First-principles data

Compound; Space group; System; Theory; Remark; Result
CuInSiO4; No. 74; -; PBEsol; doubtful: the gap is so narrow that the bands may be inverted; directionally averaged hole effective mass (harmonic mean) 1.077 m_0
GeSi5C2; Amm2; -; PBEsol; -; mean atomic volume 15.0 Å³ per atom
V2IrC (vanadium iridium carbide); No. 160; -; r2SCAN; -; "near-Fermi-level density of states (DOS, window half-width ≈ 0.2 eV) 0.505 states/eV per atom; mean Fermi velocity ⟨v_F⟩ 3.195 10⁵ m/s"
Cu3Au-type MnNi3; -; +1% uniaxial strain along [110]; MEAM (force field); -; "strain energy per atom 0.665 meV/atom; uniaxial stress σ (positive in tension) 1.860 GPa"